{"compound": "La₃Rh₂In₃(010)", "space_group": "#12", "system": "11.9 Å film", "method": "DFT-r2SCAN", "density of states within about 0.2 eV of the Fermi level [states/eV per atom]": 0.690}
{"compound": "Zr₂NbAu(110)", "space_group": "#123", "system": "9.7 Å film", "method": "DFT-r2SCAN", "density of states within about 0.2 eV of the Fermi level [states/eV per atom]": 1.125}
{"compound": "Sc₂CoGa(110)", "space_group": "#225", "system": "4.5 Å film", "method": "DFT-HSE06", "remark": "not the ground state", "density of states within about 0.2 eV of the Fermi level [states/eV per atom]": 0.383, "spin polarisation near the Fermi level [%]": -60.94, "largest spin moment on one atom [μB]": 1.535}
{"compound": "NiSn", "system": "(11-20) film, about 14 Å thick, with Sb for the outermost Sn", "method": "DFT-r2SCAN", "remark": "doubtful", "density of states within about 0.2 eV of the Fermi level [states/eV per atom]": 0.601}
{"compound": "Sc3Ga", "space_group": "P63/mmc", "system": "(0001) surface, 9.8 Å film", "method": "DFT (LDA)", "density of states within about 0.2 eV of the Fermi level [states/eV per atom]": 1.654}
{"compound": "W₃Mo₂Ge₂Si₈(001)", "space_group": "#12", "system": "11.4 Å film", "method": "DFT-HSE06", "density of states within about 0.2 eV of the Fermi level [states/eV per atom]": 0.296}
{"compound": "SrRhZnIn(112̄0)", "space_group": "#160", "system": "4.4 Å film", "method": "DFT-PBEsol", "density of states within about 0.2 eV of the Fermi level [states/eV per atom]": 0.664}
{"compound": "Nb4Mo3Cr", "space_group": "P4/mmm", "system": "(110) surface, 11.2 Å film", "method": "DFT-PBEsol", "density of states within about 0.2 eV of the Fermi level [states/eV per atom]": 0.919}
{"compound": "Pt₂Pd₈Bi(100)", "space_group": "#12", "system": "20.7 Å film", "method": "optPBE-vdW", "density of states within about 0.2 eV of the Fermi level [states/eV per atom]": 1.289}
{"compound": "V₇Sn(100)", "space_group": "#139", "system": "4.3 Å film", "method": "DFT (LDA)", "density of states within about 0.2 eV of the Fermi level [states/eV per atom]": 1.164}
{"compound": "TiCoGe", "space_group": "P63mc", "method": "DFT (LDA)", "density of states within about 0.2 eV of the Fermi level [states/eV per atom]": 0.997}
{"compound": "Nb2Mo", "space_group": "I4/mmm", "system": "(001) surface, 19.4 Å film", "method": "DFT (LDA)", "density of states within about 0.2 eV of the Fermi level [states/eV per atom]": 1.032}
{"compound": "ordered Ta₀.₅Nb₀.₅Mo(110)", "space_group": "#123", "system": "6.8 Å film", "method": "rMS-RPBEl", "density of states within about 0.2 eV of the Fermi level [states/eV per atom]": 1.120}
{"compound": "Sc2PtPdGa4", "space_group": "Amm2", "system": "(010) surface, 6.3 Å film", "method": "DFT-PBEsol", "density of states within about 0.2 eV of the Fermi level [states/eV per atom]": 0.754}
{"compound": "BiTeSe₄", "space_group": "#2", "method": "HSEsol", "density of states within about 0.2 eV of the Fermi level [states/eV per atom]": 0.462}
{"compound": "LaRh2CoGa4", "space_group": "R-3m", "system": "(11-20) surface, 8.3 Å film", "method": "DFT-HSE06", "density of states within about 0.2 eV of the Fermi level [states/eV per atom]": 0.383}